Calculated properties

Calculations on randomly distributed substitutional Si on Zr sites in orthorhombic zirconium disilicide in Cmcm, No. 63 (11.8 defects per 100 lattice sites, i.e. 35% of the Zr sublattice, static lattice, directionally averaged) with r2SCAN + Kubo-Greenwood on PBEsol geometries (remark: the lattice partly rebuilt itself on relaxing; not fully relaxed) yield an electrical resistivity in the T → 0 limit of 156 uOhm cm and a concentration-normalised residual resistivity of the defects of 13 μΩ cm per % of sites.
With PBEsol + Kubo-Greenwood, we obtain for randomly distributed substitutional Ge on Al sites in cubic nickel monoaluminide in Pm3̄m, No. 221 (11.8 defects per 100 lattice sites, i.e. 24% of the Al sublattice, static lattice, directionally averaged) an electrical resistivity in the T → 0 limit of 6.6 uOhm cm and a concentration-normalised residual resistivity of the defects of 0.56 μΩ cm per % of sites.